DFT results

Within transition-state theory on r²SCAN+rVV10, the reaction [C5HF6O2]* + Mo(CO)6 → [C5HF6O2]Mo(CO)5* + CO at a full inhibitor layer of hexafluoroacetylacetone (enol) (bound by Hhfac → C5HO2F6* + ½ H2; 2.8 per nm²) on clean TiN(100) (A = 1.78 nm², P = 10 Pa) (remark: not checked against measurements; from a constrained structure, not a true saddle; with estimated vibrations) is found to have a log10 of the reaction probability per collision (250 °C) of -45.9.